According to RPBE on rescaled r²SCAN geometries, an unsupported nanowire of diameter 0.61 nm with its axis along [111], made of tantalum monocarbide (TaC) [Fm-3m] (20-atom Ta10C10 repeat unit) has a density of states at the Fermi level of 0.695 states/(eV atom).